InGaZnO4 (P2/m), interstitial F, Ga and Zn ordered in rows, charge +2, spin 3/2, about Cs symmetry, nucleus: O with 1 Ga at 1.90 Å and 2 Zn at 2.03 Å, with the most spin by DD-PBE0 on HSE06 geometries => a_iso(¹⁷O) -17.4 MHz, ¹⁷O axial hyperfine parameter b with A∥ = a + 2b -33.2 MHz, ¹⁷O quadrupole coupling constant -9.24 MHz, ∫(ρ↑ − ρ↓) dV over the atom's Voronoi cell 0.624 electrons
bare W(110), reaction PhPO3H2 → C6H6O3P* + H* (by O-H scission; PhPO3H2 = phenylphosphonic acid), 1.13 nm² cell by rev-vdW-DF2//r²SCAN+rVV10 (remark: r2SCAN+rVV10 missed its lab check on barriers) => activation barrier from the adsorbed state 0.10 eV, apparent activation energy relative to the separated reactants -3.76 eV
hexagonal SiC (P6_3mc), slip by 1/3[-1-123] on the (11-22) plane, between atomic planes 0.99 Å apart by HSE06 on r²SCAN geometries (remark: not checked against measurements) => unstable stacking fault energy γ_usf with relaxation only normal to the slip plane 5430 mJ/m²
bare (111)-oriented iridium surface, C atom (in CH3; bonded to 3 H, and to Ir of the surface; one of 2 alike) of reacted GaMe3 (split into CH3Ga (on Ir) and 2 × CH3 (on Ir)), coverage 0.98 per nm² by PBEsol ΔSCF on r²SCAN+rVV10 geometries (remark: not checked against measurements; other products may be lower) => C 1s binding energy shift with respect to C bound to 3 H and one Ga in gaseous trimethylgallium after addition of the adsorbate-free substrate's work function -1.23 eV
second transition state in the aqueous cleavage of the Si-O bond of Si(OSiH3)3-OH (a cluster model of SiO2) by HO2⁻ (keeping its O-O bond), 3 further explicit waters, etchant at 1 mol/L, associative path; at this point: Si-O breaks and H transfer by B3LYP-D4/C-PCM => Si–O(leaving group) distance 2.171 Å, imaginary frequency magnitude 114 cm⁻¹
tetragonal Zr2Si (I4/mcm), Zr interstitial by RPBE (remark: the same calculation in r2SCAN missed its lab check on diffusion in compounds) => migration barrier along c 0.50 eV, E_a of diffusion along [001], formation energy included, stoichiometric material at 300 °C 6.54 eV
isolated neutral Ca–Mo atom pair, lowest electronic state found, classical scattering by the repulsive part of the potential, by centre-of-mass energy by scalar-relativistic PBE0 (remark: not checked against measurements) => momentum-transport cross section for collisions at 100 eV 3.96 Å², momentum-transport cross section for collisions at 300 eV 2.44 Å², momentum-transport cross section for collisions at 1000 eV 1.30 Å², momentum-transport cross section for collisions at 3000 eV 0.637 Å²
hexagonal LuNi2Al3 (P6/mmm), r2SCAN structure by HSE06 => product of bulk resistivity and electron mean free path for current along a, with constant mean free path 18.7 ×10⁻¹⁶ Ω m², ρλ along the c axis at constant λ 14.3 ×10⁻¹⁶ Ω m², ρλ product (constant mean free path, from the direction-averaged conductivity) 17.0 ×10⁻¹⁶ Ω m²
bare monoclinic ZrO2(-111), F atom (in F5W; bonded to W; 1.3 Å above the adsorbate-free surface's top heavy atom) of reacted WF6 (split into F5W (on O and Zr) and F (on Zr)), coverage 0.75 per nm² by HSE06 ΔSCF on r²SCAN+rVV10 geometries (remark: its lab check passed, but had no case like this; other products may be lower) => F 1s XPS binding energy referred to the vacuum level of the surface before adsorption and calibrated to a single measured peak 690.56 eV
reaction RuCl4* + B* → RuCl3* + BCl* on the Ru(0001) surface by rev-vdW-DF2 (remark: this method missed its lab check; the saddle is only one stage's, and another may be higher; DFT didn't follow the whole path) => activation barrier with respect to the separately adsorbed reactants 0.64 eV
gas-phase dissociative ionization e⁻ + Pt(MeCp)Me → PtMe + MeCp⁺ + 2 e⁻ by PBE0-D3(BJ)//ωB97X-D3(BJ) (remark: not checked against measurements; a ground state's spin is unsure) => thermodynamic threshold energy at 0 K 10.31 eV
reaction Rh(MeCp)(chd)* + O* → Rh(cyclo[CH2CHCHCHCHCH])(MeCp)* + OH* on Rh(211), chd: 1,3-cyclohexadiene by harmonic transition-state theory on rev-vdW-DF2 (remark: this method missed its lab check on barriers; a bond is so stretched that an adsorbate may be little more than its pieces) => base-10 logarithm of the per-site reverse rate constant in s⁻¹ at 300 °C and unit coverages -15.5
P substituting for S in free-standing monolayer 2H-WS2 by HSE06 (remark: a lower bound, as the guest's own compounds aren't counted; not checked against measurements) => neutral formation energy, W-rich, with P from black P 0.82 eV, neutral formation energy, S-rich, with P from black P 2.20 eV
H loss from adsorbed MoO2(NH)Cl to give MoO2NCl* and H* on β-Mo2N(001) with Mo/N termination by harmonic transition-state theory on r²SCAN+rVV10//rev-vdW-DF2 (remark: the same calculation in rev-vdW-DF2 missed its lab check on barriers) => base-10 logarithm of the per-site reverse rate constant in s⁻¹ at 300 °C and unit coverages 3.4
gas-phase EI fragmentation pathway PdOBr + e⁻ → PdBr + O⁺ + 2e⁻ by r²SCAN-D4//ωB97X-D3(BJ) (remark: not checked against measurements) => thermodynamic threshold energy at 0 K 16.89 eV
cubic Au (Fm-3m), vacancy-assisted diffusion of substitutional Zr on Au sites, path: the lowest for long-range travel by RPBE (remark: the same calculation in PBEsol missed its lab check) => lowest eigenvalue of the saddle-point elastic dipole tensor relative to the orientation-averaged ground state (positive for lattice expansion) -0.8 eV, ΔP_2 (ΔP_1 ≤ ΔP_2 ≤ ΔP_3), principal values of the saddle-point elastic dipole minus the orientation-averaged ground-state dipole, positive = expansive 0.6 eV, max. principal value of the migration dipole tensor, transition state minus orientational average of the ground state (> 0 for expansion) 6.1 eV